Calculated properties

compound & symmetry & experiment & method & heat of formation [eV/atom] \\
\hline
Sr$_{2}$NiNbO$_{6}$ & P4/m, #83 & - & r2SCAN & -2.66 \\
K2WCl6 & I4/mmm & K2WCl6 (Fm-3m): formation enthalpy = -1359 kJ/mol (298 K, combustion calorimetry) & r2SCAN+rVV10 & -1.69 \\